Simulation summary

Q: What does transition-state theory with Eckart tunneling on PBE0-D3(BJ)//ωB97X-D3(BJ) give for Rh(CH2CHCH2)(CO)2 + GeH4 → RhH(CH2CHCH2)(GeH3)(CO)2 (gas phase, oxidative addition) (remark: the same calculation in ωB97M-V missed its lab check on rates; part of the path wasn't followed, so the barrier may be higher; may be far slower at low pressure)?
A: The log10 of the high-pressure-limit rate constant (cm³ molecule⁻¹ s⁻¹) at 100 °C is -14.8, the log10 of the high-pressure-limit rate constant (cm³ molecule⁻¹ s⁻¹) at 200 °C is -14.6, the log10 of the high-pressure-limit rate constant (cm³ molecule⁻¹ s⁻¹) at 300 °C is -14.4 and the log10 of the high-pressure-limit rate constant (cm³ molecule⁻¹ s⁻¹) at 400 °C is -14.3.

Task: estimate the hybrid DFT (HSE06) result for the V_Mg–Na_Mg pair in MgO (charge -1, spin 1, about C2v symmetry, nucleus: O with 5 Mg at 2.02 to 2.07 Å, 3.08 Å from the atom with the most spin, mean of 2 alike).
Answer: ¹⁷O A_iso -4.05 MHz, axial component of the ¹⁷O hyperfine tensor, (A∥ − A_iso)/2 -4.66 MHz, ¹⁷O quadrupolar coupling constant CQ 0.89 MHz, EFG asymmetry parameter η 0.68, N↑ − N↓ in the atom's Voronoi cell 0.062 electrons and Ns↑ − Ns↓ in the atom's PAW sphere 0.002 electrons

Task: estimate the r²SCAN+rVV10 result for wurtzite AlN with Ca on 16.7% of the cation sites and Si on 16.7% of the cation sites ((0001) film at -1% biaxial strain, one quasi-random Al32Ca8Si8N48 cell, uniform polarization reversal through the layered hexagonal structure) (remark: this method missed its lab check; real films switch at far lower fields).
Answer: Ec (intrinsic, max. path slope, forward) 52.1 MV/cm and Ec,int from the path's maximum slope, backward direction 54.8 MV/cm

Q: What does HSE06 on r²SCAN geometries give for an O atom (bonded to 2 In and 1 Ga; 3.18 Å from the defect) at an O vacancy holding two H (charge 0; as two H on metals; the missing O was bonded to 2 In and 1 Ga; nearest metals Ga at 1.7 Å, In at 2.2 Å, In at 2.2 Å, In at 3.6 Å and Ga at 3.7 Å) in amorphous In-Ga oxide (In:Ga = 1:1) (remark: such values missed their lab check; a learned potential made the glass)?
A: The C_Q(¹⁷O) is 3.93 MHz.

Q: What does ωB97M-V//ωB97X-D3(BJ) give for gaseous P(SMe)2 (name: bis(methanethiolato)phosphorus) (remark: not checked against measurements)?
A: The AIE is 6.68 eV.

Task: estimate the PBEsol on HSE06 geometries result for the O_N–Mn_Ga pair in GaN (charge +1, spin 2, about Cs symmetry, nucleus: Ga with 4 N at 1.94 to 1.97 Å, 3.18 Å from the atom with the most spin, mean of 2 alike) (remark: the isotropic part lacks core polarization).
Answer: Fermi contact term for ⁶⁹Ga 19.8 MHz and Ga-69 dipolar hyperfine constant A_dip (A∥ = A_iso + 2A_dip) 1.47 MHz

Task: estimate the hybrid DFT (HSE06) result for Si_S in rhombohedral MoS2 (Wyckoff 3a site, 3-fold coordinated by Mo, mean neighbour distance 2.40 Å) (remark: a lower state may be missing; a charge may not be stable).
Answer: (-1/-2) double acceptor level below the conduction band 0.27 eV

Task: estimate the r²SCAN ΔSCF on r²SCAN+rVV10 geometries result for an N atom (bonded to 2 H and C, and to Ru of the surface) of intact adsorbed (3-aminopropyl)triethoxysilane on clean (0001) surface of ruthenium (adsorbate coverage of 0.63 per nm²) (remark: its lab check passed, but had no case like this).
Answer: EB(N 1s) (EF = 0, calibrated to one experimental line) 399.76 eV

Task: estimate the LAK on r²SCAN geometries result for an O atom (bonded to 3 In and 1 Zn at 1.97 to 2.23 Å) in amorphous In-Zn-O with In:Zn = 2:1 (defect-free, melt-quenched sample 3) (remark: such values missed their lab check; a learned potential made the glass; the sign means little, as η is near 1).
Answer: C_Q(¹⁷O) 2.09 MHz

Task: estimate the r²SCAN+rVV10//rev-vdW-DF2 result for the reaction SiH2Cl2* → SiH2Cl* + Cl* on Si-terminated CoSi2(111) precovered with 3.4 (EtCp) per nm² (1.49 nm² cell) (remark: the same calculation in rev-vdW-DF2 missed its lab check on clean surfaces' barriers; the layer rearranges into a lower form than its reference; the layer has a lower arrangement that the search missed; only an estimate, as no saddle converged).
Answer: Ea,rev (from separately adsorbed products) 1.70 eV

Task: estimate the hybrid DFT (HSE06) result for Rh on In's site in zinc-blende InP (F-43m) (net spin 0 μB at charge +2 and 1 μB at charge +1) (remark: such values missed their lab check).
Answer: free-to-bound emission linewidth at 0 K (electron capture in charge state +2) 0.14 eV

Task: estimate the PBEsol on HSE06 geometries result for Si on Hf's site next to W on Hf's site in monoclinic HfO2 (P21/c) (charge -1, spin 1/2, about C1 symmetry, nucleus: Hf with 7 O at 2.05 to 2.26 Å, 3.37 Å from the atom with the most spin) (remark: hardly checked against measurements for such a metal; may be spin-contaminated; the isotropic part lacks core polarization).
Answer: ¹⁷⁷Hf isotropic hyperfine parameter a_iso 30.2 MHz and ¹⁷⁷Hf anisotropic hyperfine parameter b (A∥ = a + 2b) -0.81 MHz

Q: What does optB88-vdW//rev-vdW-DF2 give for the reaction NH2* → NH* + H* on Mo(321) precovered with 14.4 NH per nm² (1.11 nm² cell) (remark: not checked against measurements; the search may have missed a lower arrangement of the layer)?
A: The reaction energy with each species adsorbed separately is 0.13 eV.

Q: What does DFT (r2SCAN) give for Cr_Sn in tetragonal rutile SnO2 (charge state 0, 2 unpaired spins)?
A: The on-site spring constant k_min of chromium in the most compliant direction is 17.9 eV/Å², the on-site IFC of Cr (intermediate axis) is 19.7 eV/Å² and the on-site force constant of Cr along the stiffest direction is 27.5 eV/Å².

Task: estimate the DFT (r2SCAN) result for an O vacancy with added NH near the interface of amorphous HfO2 on amorphous In2O3 (0.6 Å into the amorphous In2O3 from interface 1) (remark: one site in one model; a metastable level in HSE06; the glass itself may hold the carrier; the passivant doesn't stay bonded at the defect; the defect moves or rebonds away from this site; includes a wider rearrangement of the stack; the same calculation in HSE06 missed its lab check).
Answer: trap energy ET − EV for the +5/+4 transition, with respect to the a-In2O3 valence band 0.87 eV and trap energy ET − EV for the +4/+3 transition, with respect to the a-In2O3 valence band 0.88 eV

Task: estimate the optB88-vdW//rev-vdW-DF2 result for OH adsorbed on Ru/Si-terminated CsCl-type RuSi(110) precovered with 13.4 O per nm² (0.97 nm² cell) (remark: the same calculation in rev-vdW-DF2 missed its lab check on clean surfaces; the surface itself rearranges; the layer rearranges into a lower form than its reference; may include a further rebuilding of the surface).
Answer: formation energy relative to H2O(g) and H2(g) -1.05 eV and shift in adsorption energy vs. the clean surface (positive if weaker) -0.46 eV

Task: estimate the rev-vdW-DF2 result for the reaction Ni(CO)* → Ni* + CO* on Ni/Si-terminated NiSi(010) (axes b < a < c) (remark: this method missed its lab check; the surface itself rearranges; no saddle was found on the path).
Answer: energy barrier of the proposed pathway from the adsorbed reactant 0.49 eV

Q: What does DFT (r2SCAN) give for Sn on Si's site near the interface of pseudomorphic Si0.75Ge0.25 on Si(001) (2.1 Å into the Si0.75Ge0.25 from interface 1, at a site bonded to 4 Si, Fermi level at the VBM of Si0.75Ge0.25, against grey Sn and Si) (remark: one site in one model; not checked against measurements)?
A: The formation energy, charge state 0 is 0.61 eV.

Q: What does DFT (r2SCAN) give for B substituting for the Ge atom at a dangling-bond site (three Ge back bonds) near the GeO2/Ge(001) interface (located in Ge, interface 1 at a distance of 0.8 Å) (remark: one site in one model; not checked against measurements)?
A: The passivation reaction energy (negative if exothermic) exchanging atoms with α-rhombohedral B and Ge (Fermi level at mid-gap of Ge) is 1.03 eV.

Task: estimate the DFT (r2SCAN) result for an extra La atom in amorphous Si4O5N2 (charge +3, mean over cells' lowest sites) (remark: a learned potential made the glass).
Answer: electrons lost by La according to Bader charge analysis 2.26 e and N↑ − N↓ 0.0 μB

Task: estimate the DFT (r2SCAN) result for ZnTe:Al (F-43m, N_Al = 5.6×10²⁰ cm⁻³, 3.12% of Zn sites) (non-SOC calculation, ordered array of charge-neutral dopants, undoped r2SCAN+rVV10 cell parameters) (remark: not checked against measurements; the sampled k-points may miss some valleys).
Answer: EF − E_CBM of the pure host at equal electron concentration with a homogeneous compensating background charge 0.576 eV

Q: What does transition-state theory on RPBE//r²SCAN+rVV10 give for the etch step (*O)SiF3 + HF(g) + NH3(g) → *OH + NH3(g) + SiF4(g) (HF breaking the last Si-O back bond, with NH3 as the proton's relay; once the site has reacted with 2 HF) on α-cristobalite SiO2(101) with 4.9 single Si-OH groups per nm² (cell area 1.63 nm²) (remark: r2SCAN+rVV10 missed its lab check on barriers; a higher saddle may lie on the way; a lower path may exist; this method's largest rise lies between other states)?
A: The common logarithm of the elementary-step rate constant in s⁻¹ at 25 °C, referenced to the adsorbed state is -0.7, the common logarithm of the elementary-step rate constant in s⁻¹ at 250 °C, referenced to the adsorbed state is 5.2 and the common logarithm of the elementary-step rate constant in s⁻¹ at 600 °C, referenced to the adsorbed state is 8.5.

Q: What does DFT (LDA) give for rutile TiO2 with 1 Zn substituting for Ti and 1 Zn interstitial per 8 formula units (lowest-energy configuration found, relaxed to zero stress, space group Cm, parent rutile axes with a ≤ b) (remark: the same calculation in r2SCAN+rVV10 missed its lab check; functionals give different forms of the rutile cell; functionals disagree on whether it's polar; the relaxation didn't fully converge; undoped rutile TiO2 comes out much too soft)?
A: The wavenumber of the soft transverse optical phonon polarised along a is 64 1/cm, the soft phonon frequency for polarization along b is 155 1/cm, the c-axis soft-mode frequency is 69 1/cm, the proportion of the ionic dielectric response along a arising from the soft phonon is 0.43, the soft-mode share of the b-axis lattice permittivity is 0.37 and the ratio of the soft-mode dielectric strength to the ionic permittivity along c is 0.22.

Q: What does HSE06 on r²SCAN geometries give for an O atom (neighbours Ga at 1.93 Å (which has 4 O), In at 2.20 Å (5 O), In at 2.37 Å (5 O), In at 2.42 Å (6 O); 3.18 Å from the defect) at an O vacancy (charge 0; the missing O was bonded to 2 In and 2 Ga; nearest metals Ga at 1.7 Å, In at 2.3 Å, Ga at 2.4 Å, In at 2.5 Å and Ga at 3.5 Å) in amorphous In-Ga-O with In:Ga = 3:1 (remark: such values missed their lab check; a learned potential made the glass; the structure isn't a minimum in HSE06; it may ionize in a larger cell)?
A: The C_Q(¹⁷O) is 2.92 MHz and the EFG asymmetry parameter η is 0.79.

Task: estimate the hybrid DFT (HSE06) result for Ag_i in α-Bi2Te3 (remark: a lower state may be missing; this method missed its lab check).
Answer: highest stable defect charge state 1 e and lower end of the stable charge-state range 0.00 e

Task: estimate the ωB97M-V/SMD//B3LYP-D4 with no outer waters result for [Ru(C5H7O2)(OH)3(H2O)]⁰(aq) (octahedral, triplet, ligand bound by 2 carbonyl O; ligand, in any protonation state: acetylacetonate).
Answer: lowest Wiberg bond order from Ru to the ligand's carbonyl O 0.37, highest Wiberg bond order from Ru to the ligand's carbonyl O 0.47, smallest Wiberg bond order among the Ru–OH bonds 0.65, largest Ru–hydroxide Wiberg bond order 0.69 and Ru–OH₂ bond order (Wiberg) 0.28

Task: estimate the rev-vdW-DF2 result for the reaction HCOOH* → HCO* + OH* on Rh(111) precovered with 1.9 acac per nm² (1.57 nm² cell, acac: acetylacetonate).
Answer: length of the breaking C-O bond in the transition state 1.96 Å, ν‡ (magnitude of the imaginary frequency, fixed slab) 282 1/cm, net Bader charge on the adsorbate in the activated complex -0.55 e and zero-point vibrational energy correction to the forward reaction barrier -0.06 eV

Q: What does DFT (r2SCAN) give for ZrO2 (Pca21) (polar orthorhombic structure, axes b < c < a, in shear on (110) along [001], other stresses relaxed) (remark: not checked against measurements; the functionals may not fail in the same way; the crystal gives way abruptly)?
A: The engineering shear strain at peak shear stress is 7.9 %.

Task: estimate the DFT (r2SCAN) result for an In atom (with a share of the trapped electrons; neighbours O at 2.23, 2.27, 2.29 and 2.31 Å; nearest metal Zn at 2.93 Å; 1.93 Å from the defect) at an O vacancy with one H 2.3 Å away (charge -1; as H on metal; the missing O was bonded to 1 In and 3 Zn; the metals nearest to the vacant site are In at 1.9 Å, Zn at 2.0 Å, Zn at 2.2 Å, Zn at 2.2 Å and In at 3.0 Å) in amorphous In-Zn-O with In:Zn = 1:1 (remark: not checked against measurements; a learned potential made the glass; it may ionize in a larger cell; metals trap two of the electrons, and in HSE06 such forms are almost never as stable as charge +1; without the cell's charged background, about 0.2 eV higher per unit of positive charge; with the core hole its sign may differ).
Answer: ΔEB(In 1s, initial state) with respect to the pristine-film In average 0.19 eV and In 1s binding energy shift without final-state effects, relative to the same atom in the absence of the defect 0.10 eV

Task: estimate the DFT-PBEsol result for diffusion of the pair of substitutional S and a vacancy on Ni sites along the coincidence interface of NiAl(110) with Si-terminated 3C-SiC(111) (matched at 10:14 surface cells, rotated by 10.9°, SiC strained by 1.4% and -0.6%) (remark: the same calculation in r2SCAN missed its lab check; an idealized interface).
Answer: Em along [001] 3.42 eV, Em along [1-10] 3.42 eV, lowest-direction migration energy relative to bulk 0.72 eV and migration barrier in the easiest direction minus the bulk's, plus the segregation energy -1.52 eV

Task: estimate the DFT (r2SCAN) result for N interstitial migration in hexagonal TaSi2 (P6222) (remark: not checked against measurements; a lower path may have been missed).
Answer: migration barrier for 3D diffusion without ZPE correction 1.18 eV and activation barrier for 3D migration including zero-point vibrational energy 1.15 eV

Q: What does TASK give for the oxygen vacancy near the interface between Al2O3 and In-terminated InP(001) (4.6 Å into the amorphous Al2O3 from interface 1, the upper cation-terminated (001) face of InP against Al2O3, at a site bonded to 3 Al) (remark: one site in one model; a charge may be bound only by the small cell; a lower structure may be missing; the same calculation in HSE06 missed its lab check)?
A: The effective U for charge state +1 is -0.37 eV.